When a surface Pt atom (bonded to 9 Pt, and to C of the adsorbate; 0.1 Å above the adsorbate-free surface's top heavy atom; one of 5 alike) beside the adsorbed product of the step W(CO)6 → W(CO)5* + CO* on clean Pt(111) surface (coverage 0.94 per nm²) is calculated with r2SCAN ΔSCF on r2SCAN+rVV10 geometries (remark: its lab check passed, but had no case like this; the program warned about the relaxation's electronic state; the product may have lower forms), the core-level Pt 4f7/2 binding energy (from the Fermi level, calibrated to one measured line) is 71.17 eV, the core-level Pt 4f7/2 binding-energy shift (relative to the substrate's own line) is 0.11 eV, the initial-state part of the Pt 4f7/2 shift (relative to the substrate's own line) is -0.23 eV and the final-state (screening) part of the Pt 4f7/2 shift (relative to the substrate's own line) is 0.34 eV.